Calculations on BaSr2Ti3O9 (space group #164) with PBEsol (remark: doubtful: it includes the strain energy of another functional's geometry) yield a ΔHf of -3.21 eV per atom.

With r2SCAN+D3(BJ), we obtain for HfSnS4 (space group P2/m) an atomic volume of 22.8 Å³ per atom.